Calculated properties

According to HSE06 hybrid DFT, the Li–Au complex (Li_i–Au_Si) in diamond cubic silicon (space group Fd-3m) (net spin moment: 3 μB for charge +1, 2 μB for charge 0) (remark: the spin is unsure; such values missed their lab check) has an emission width at 0 K (electron capture at charge +1) of 0.12 eV and an emission width at 0 K (hole capture at charge 0) of 0.11 eV.